When CdIn2GeAs4 in I-42m is calculated with r²SCAN+rVV10, the ρ is 5.59 g/cm^3, the E_hull (compound itself excluded from the hull) is 6 meV/atom and the cohesive energy is 3.11 eV/atom.
When ZrAgZn in P63/mmc is calculated with DFT-r2SCAN, the ρ is 8.31 g/cm^3, the E_hull (compound itself excluded from the hull) is 41 meV/atom, the cohesive energy is 3.53 eV/atom and the density of states at the Fermi energy is 0.46 per eV per atom.
We ran DFT-r2SCAN on melilite Sr2CoSi2O7 and found that its ρ is 4.02 g/cm^3, its E_hull (compound itself excluded from the hull) is 7 meV/atom and its cohesive energy is 6.05 eV/atom.
We ran DFT-r2SCAN on Er3InS6 in Cmc2_1 and found that its ρ is 5.85 g/cm^3 and its E_hull (compound itself excluded from the hull) is 23 meV/atom.
We ran r²SCAN+U on MnFeSiO5 in Pnnm and found that its ρ is 3.68 g/cm^3 and its E_hull (compound itself excluded from the hull) is 8 meV/atom.
We ran DFT-r2SCAN on NaSbSe2 in R-3m and found that its ρ is 4.86 g/cm^3, its E_hull (compound itself excluded from the hull) is 33 meV/atom and its cohesive energy is 2.89 eV/atom. In the lab, NaSbSe2 (β, NaCl type, high-temperature modification, Fm-3m) shows a density of 4.68 g/cm³ (directly measured, not X-ray density).
When AcNbO4 in I4_1/a is calculated with DFT-r2SCAN, the ρ is 6.94 g/cm^3, the E_hull (compound itself excluded from the hull) is -104 meV/atom and the cohesive energy is 6.96 eV/atom.
We ran DFT-r2SCAN on Y3HfGa12 in P4/mmm and found that its ρ is 7.18 g/cm^3, its E_hull (compound itself excluded from the hull) is 48 meV/atom, its cohesive energy is 3.80 eV/atom and its density of states at the Fermi energy is 0.36 per eV per atom.
We ran DFT-r2SCAN on ZrFeCo in Imma and found that its ρ is 7.90 g/cm^3, its E_hull (compound itself excluded from the hull) is 48 meV/atom, its cohesive energy is 5.22 eV/atom and its density of states at the Fermi energy is 0.73 per eV per atom.
We ran r²SCAN+rVV10 on ordered Hf0.5Ti0.5N in P4/mmm and found that its ρ is 9.95 g/cm^3, its E_hull (compound itself excluded from the hull) is 49 meV/atom, its cohesive energy is 7.29 eV/atom and its density of states at the Fermi energy is 0.39 per eV per atom.
We ran r²SCAN+rVV10 on Hf2ZrN4 in Pnma and found that its ρ is 9.85 g/cm^3, its E_hull (compound itself excluded from the hull) is -9 meV/atom and its cohesive energy is 7.44 eV/atom.
When ScAsTe in P4/nmm is calculated with r²SCAN+rVV10, the ρ is 6.22 g/cm^3, the E_hull (compound itself excluded from the hull) is 40 meV/atom, the cohesive energy is 4.38 eV/atom and the density of states at the Fermi energy is 0.31 per eV per atom.
When ScTaGe in I4/mmm is calculated with DFT-r2SCAN, the ρ is 8.74 g/cm^3, the E_hull (compound itself excluded from the hull) is 23 meV/atom, the cohesive energy is 5.93 eV/atom and the density of states at the Fermi energy is 0.67 per eV per atom.
We ran r²SCAN+rVV10 on Ni5AsTe2 in I4/mmm and found that its ρ is 8.03 g/cm^3, its E_hull (compound itself excluded from the hull) is 11 meV/atom, its cohesive energy is 4.27 eV/atom and its density of states at the Fermi energy is 0.64 per eV per atom.
We ran DFT-r2SCAN on Al31RuO48 in R3 and found that its ρ is 4.13 g/cm^3, its E_hull (compound itself excluded from the hull) is 19 meV/atom and its cohesive energy is 6.39 eV/atom.
When LiIn2I3 in Pnma is calculated with r²SCAN+rVV10, the ρ is 4.73 g/cm^3, the E_hull (compound itself excluded from the hull) is 42 meV/atom and the cohesive energy is 2.64 eV/atom.